We ran DFT (PBEsol) on intermetallic AgPt3AlGa (Pmc2_1) and found that its formation energy per atom is -0.54 eV atom⁻¹.

We ran DFT (PBEsol) on the (110) surface plane of iron chromium selenide (FeCr2Se4) (C2/m) (t_film = 10.2 Å) and found that its mean nearest-neighbour distance is 2.383 Å, its slab thickness d between the centres of the outermost atoms is 9.249 Å and its minimum distance between any two atoms is 2.343 Å.